First-principles data

r2SCAN meta-GGA run on CaRuO5 (space group Cc, No. 9) finished: theoretical density = 3.63 g/cm³, formation energy with respect to competing phases = 226 meV/atom, cohesive energy Ec = 4.56 eV per atom
r2SCAN+U run on CuCoInO4 (space group P2_1/c, No. 14) finished: theoretical density = 6.22 g/cm³, formation energy with respect to competing phases = 74 meV/atom